| compound | space group | case | functional | remark | result |
|---|---|---|---|---|---|
| alpha-quartz silicon dioxide | P3221, no. 154 | (Sn_Si + N_O) complex, defect charge -1, C1 point symmetry | PBEsol at r²SCAN's lattice | - | N–Si bond length at the defect 1.652 Å |
| β-Si3N4(0001) with 6.0 NH2 and 6.0 NH per nm² | - | surface N atom (bonded to Si, and to Mo of the adsorbate; accepting an H bond from N; level with the adsorbate-free surface's top heavy atom) beside the adsorbed product of the step N-MoF5* + N2H4 → N-MoF4(NHNH2)* + HF (earlier: MoF6 binds at N-H and loses F as HF), coverage 0.67 per nm² | r²SCAN+rVV10 | the product may have lower forms | d_N-Si 1.73 Å; N–Mo bond length to the adsorbate 1.77 Å; H···acceptor distance of the hydrogen bond accepted from N 1.86 Å |